Calculated properties

r2SCAN+rVV10 predicts that a single Pb atom on freestanding graphene containing a 21.8° tilt grain boundary composed of 5-7 rings (remark: this method missed its lab check) has an E_sheet + E_free atom − E_sheet+atom at the most stable site of 0.81 eV, an ETS (through-sheet penetration, free atom = 0) of 8.99 eV, an energy change on moving one Pb atom from the bulk to its most stable site of 2.30 eV, a transition-state energy of through-layer migration, bulk lead as reference of 12.09 eV, a ΔE at the most stable site, relative to an adatom on the defect-free sheet of -0.33 eV and an energy change from an adatom on the pristine sheet to the transition state for crossing the sheet of 9.46 eV.

r2SCAN+rVV10 predicts that Re adatom on a free-standing graphene monolayer with one missing C atom (remark: this method missed its lab check; a second code binds it more weakly) has an E_sheet + E_free atom − E_sheet+atom at the most stable site of 8.13 eV and an ETS (through-sheet penetration, free atom = 0) of -4.46 eV.

rev-vdW-DF2 on r2SCAN+rVV10 geometries predicts that single Zr atom on freestanding 1H-WS2 monolayer with one S vacancy in the top S layer (remark: the same calculation in r2SCAN+rVV10 missed its lab check) has an E_sheet + E_free atom − E_sheet+atom at the most stable site of 6.51 eV, an ETS (through-sheet penetration, free atom = 0) of 0.54 eV, a ΔE at the most stable site, relative to an adatom on the defect-free sheet of -4.01 eV and an energy change from an adatom on the pristine sheet to the transition state for crossing the sheet of 3.04 eV.

r2SCAN+rVV10 predicts that Pt/1T-ZrS2 monolayer with one upper-face S monovacancy (one Pt atom, no substrate) (remark: this method missed its lab check) has an E_sheet + E_free atom − E_sheet+atom at the most stable site of 6.97 eV, an ETS (through-sheet penetration, free atom = 0) of -4.39 eV, an energy change on moving one Pt atom from the bulk to its most stable site of -0.86 eV, a transition-state energy of through-layer migration, bulk platinum as reference of 1.72 eV, a ΔE at the most stable site, relative to an adatom on the defect-free sheet of -1.99 eV and an energy change from an adatom on the pristine sheet to the transition state for crossing the sheet of 0.58 eV.

PBEsol on rescaled r2SCAN geometries gives a pair of substitutional titanium (replacing aluminum) and interstitial oxygen atoms in cubic Al (Fm-3m) (108-site cell, d_pair = 4.33 Å, 1 host neighbor in common, CN(O–Al) = 4) (remark: not checked against measurements; takes r2SCAN's k-mesh correction, which is too large for this functional; the interaction reaches far, so further shells and periodic images may matter) a binding energy (positive for attraction) of 0.108 eV.

RPBE on r2SCAN+rVV10 geometries gives one W atom on free-standing pristine monolayer 1H-MoS2 (remark: the same calculation in r2SCAN+rVV10 missed its lab check; a lower state that displaces an atom of the sheet isn't counted) an E_sheet + E_free atom − E_sheet+atom at the most stable site of 2.83 eV.

r2SCAN+rVV10 predicts that single Pb atom on freestanding 1H-MoS2 monolayer with one S vacancy in the top S layer (remark: this method missed its lab check) has an E_sheet + E_free atom − E_sheet+atom at the most stable site of 3.39 eV, an ETS (through-sheet penetration, free atom = 0) of 4.56 eV, an energy change on moving one Pb atom from the bulk to its most stable site of -0.29 eV, a transition-state energy of through-layer migration, bulk lead as reference of 7.66 eV, a ΔE at the most stable site, relative to an adatom on the defect-free sheet of -2.27 eV and an energy change from an adatom on the pristine sheet to the transition state for crossing the sheet of 5.67 eV.

RPBE on r2SCAN+rVV10 geometries gives one Ag atom on free-standing monolayer 1H-MoS2 with two neighbouring empty S columns (remark: the same calculation in r2SCAN+rVV10 missed its lab check; a lower state that displaces an atom of the sheet isn't counted) an E_sheet + E_free atom − E_sheet+atom at the most stable site of 1.73 eV and a ΔE at the most stable site, relative to an adatom on the defect-free sheet of -1.57 eV.

RPBE on r2SCAN+rVV10 geometries gives single Ni atom on suspended graphene with a hexavacancy (one C6 ring missing) whose 6 rim atoms are each saturated with one F (remark: the same calculation in r2SCAN+rVV10 missed its lab check; a lower state that displaces an atom of the sheet isn't counted) an E_sheet + E_free atom − E_sheet+atom at the most stable site of 1.15 eV and a ΔE at the most stable site, relative to an adatom on the defect-free sheet of -0.39 eV.

rev-vdW-DF2 on r2SCAN+rVV10 geometries gives an K atom adsorbed on free-standing graphene containing a divacancy with 4 N-for-C substitutions around its edge (remark: the same calculation in r2SCAN+rVV10 missed its lab check) an E_sheet + E_free atom − E_sheet+atom at the most stable site of 3.16 eV, an ETS (through-sheet penetration, free atom = 0) of 0.87 eV, a ΔE at the most stable site, relative to an adatom on the defect-free sheet of -1.91 eV and an energy change from an adatom on the pristine sheet to the transition state for crossing the sheet of 2.12 eV.

r2SCAN+rVV10 predicts that individual Pd atom on a free-standing 1H-WSe2 monolayer in which O occupies one Se site of the upper Se plane (remark: this method missed its lab check) has an E_sheet + E_free atom − E_sheet+atom at the most stable site of 2.27 eV, an ETS (through-sheet penetration, free atom = 0) of 1.36 eV, an energy change on moving one Pd atom from the bulk to its most stable site of 2.17 eV, a transition-state energy of through-layer migration, bulk palladium as reference of 5.79 eV, a ΔE at the most stable site, relative to an adatom on the defect-free sheet of -0.01 eV and an energy change from an adatom on the pristine sheet to the transition state for crossing the sheet of 3.61 eV.

r2SCAN+rVV10 predicts that isolated Sr atom on substrate-free 1T-SnS2 single layer with a cross-layer S vacancy pair on nearest-neighbour top and bottom sites (remark: this method missed its lab check) has an E_sheet + E_free atom − E_sheet+atom at the most stable site of 5.24 eV, an energy change on moving one Sr atom from the bulk to its most stable site of -3.26 eV and a ΔE at the most stable site, relative to an adatom on the defect-free sheet of -1.25 eV.

rev-vdW-DF2 on r2SCAN+rVV10 geometries predicts that isolated Re atom on a suspended pristine 1H-WSe2 monolayer (remark: the same calculation in r2SCAN+rVV10 missed its lab check; a second code binds it more weakly; a lower state that displaces an atom of the sheet isn't counted) has an E_sheet + E_free atom − E_sheet+atom at the most stable site of 2.08 eV.

RPBE on r2SCAN+rVV10 geometries predicts that isolated Ga atom on a suspended pristine InSe monolayer (remark: the same calculation in r2SCAN+rVV10 missed its lab check; may not be converged) has an E_sheet + E_free atom − E_sheet+atom at the most stable site of 0.78 eV and an ETS (through-sheet penetration, free atom = 0) of 0.71 eV.

HSE06+rVV10 on r2SCAN+rVV10 geometries gives isolated Co atom on a suspended pristine InSe monolayer (remark: the same calculation in r2SCAN+rVV10 missed its lab check) an E_sheet + E_free atom − E_sheet+atom at the most stable site of 2.19 eV and an ETS (through-sheet penetration, free atom = 0) of -1.02 eV.

r2SCAN+rVV10 gives an Bi atom adsorbed on free-standing graphene containing a divacancy with 4 O-for-C substitutions around its edge (remark: this method missed its lab check) an E_sheet + E_free atom − E_sheet+atom at the most stable site of 0.20 eV, an ETS (through-sheet penetration, free atom = 0) of 2.10 eV, an energy change on moving one Bi atom from the bulk to its most stable site of 2.35 eV, a transition-state energy of through-layer migration, bulk bismuth as reference of 4.65 eV, a ΔE at the most stable site, relative to an adatom on the defect-free sheet of -0.02 eV and an energy change from an adatom on the pristine sheet to the transition state for crossing the sheet of 2.28 eV.

rev-vdW-DF2 on r2SCAN+rVV10 geometries predicts that isolated Cu atom on substrate-free 1T-TiS2 single layer with a cross-layer S vacancy pair on nearest-neighbour top and bottom sites (remark: the same calculation in r2SCAN+rVV10 missed its lab check; includes a lasting relaxation of the sheet; the empty opening is metastable) has an E_sheet + E_free atom − E_sheet+atom at the most stable site of 3.14 eV, an ETS (through-sheet penetration, free atom = 0) of -2.24 eV, a ΔE at the most stable site, relative to an adatom on the defect-free sheet of -0.03 eV and an energy change from an adatom on the pristine sheet to the transition state for crossing the sheet of 0.87 eV.

r2SCAN predicts that the complex of an interstitial C atom and a substitutional F_Cu defect in cubic Cu (Fm-3m) (108-site cell, d_pair = 3.57 Å, 1 host neighbor in common, CN(C–Cu) = 6) (remark: not checked against measurements) has a binding energy (positive for attraction) of 0.044 eV.

HSE06+rVV10 on r2SCAN+rVV10 geometries predicts that one K atom on suspended single-layer 1H-MoS2 with two adjacent S2 double vacancies, each an empty column (remark: the same calculation in r2SCAN+rVV10 missed its lab check) has an E_sheet + E_free atom − E_sheet+atom at the most stable site of 3.39 eV, an ETS (through-sheet penetration, free atom = 0) of 1.40 eV, a ΔE at the most stable site, relative to an adatom on the defect-free sheet of -1.47 eV and an energy change from an adatom on the pristine sheet to the transition state for crossing the sheet of 3.31 eV.

HSE06+rVV10 on r2SCAN+rVV10 geometries predicts that Mn/1T-PtSe2 monolayer with one upper-face Se monovacancy (one Mn atom, no substrate) (remark: the same calculation in r2SCAN+rVV10 missed its lab check) has an E_sheet + E_free atom − E_sheet+atom at the most stable site of 3.90 eV and a ΔE at the most stable site, relative to an adatom on the defect-free sheet of -2.15 eV.

RPBE on r2SCAN+rVV10 geometries gives Ir adatom (single atom) on defect-free freestanding graphene (remark: the same calculation in r2SCAN+rVV10 missed its lab check) an E_sheet + E_free atom − E_sheet+atom at the most stable site of 0.65 eV and an ETS (through-sheet penetration, free atom = 0) of 5.83 eV.

r2SCAN+rVV10 predicts that one Mo atom on free-standing monolayer 1H-MoS2 with Nb in place of one Mo (remark: this method missed its lab check; a lower state that displaces an atom of the sheet isn't counted) has an E_sheet + E_free atom − E_sheet+atom at the most stable site of 2.79 eV, an energy change on moving one Mo atom from the bulk to its most stable site of 3.20 eV and a ΔE at the most stable site, relative to an adatom on the defect-free sheet of -1.61 eV.

rev-vdW-DF2 on r2SCAN+rVV10 geometries predicts that one K atom on free-standing monolayer 1T-SnS2 with two S vacancies, one in each face and as close as they can be (remark: the same calculation in r2SCAN+rVV10 missed its lab check) has an E_sheet + E_free atom − E_sheet+atom at the most stable site of 2.60 eV and a ΔE at the most stable site, relative to an adatom on the defect-free sheet of 0.05 eV.

rev-vdW-DF2 on r2SCAN+rVV10 geometries predicts that single Zn atom on freestanding 1H-WS2 monolayer with one S vacancy in the top S layer (remark: the same calculation in r2SCAN+rVV10 missed its lab check) has an E_sheet + E_free atom − E_sheet+atom at the most stable site of 0.05 eV, an ETS (through-sheet penetration, free atom = 0) of 5.58 eV, a ΔE at the most stable site, relative to an adatom on the defect-free sheet of 0.10 eV and an energy change from an adatom on the pristine sheet to the transition state for crossing the sheet of 5.72 eV.